Simulation summary

Si(001)-2×1 surface without adsorbates, band of the C-H stretch of CH bonded to three Si (one mode per cell) at the reacting site after the step PH3(g) → PH2* + H* (at the two atoms of one dimer (bare Si and bare C)), 2.4 nm² supercell
functional: PBEsol
remark: not checked against measurements; the product may have lower forms; rough, from few k-points
infrared intensity (per cell, summed over both in-plane directions): 8.3 km/mol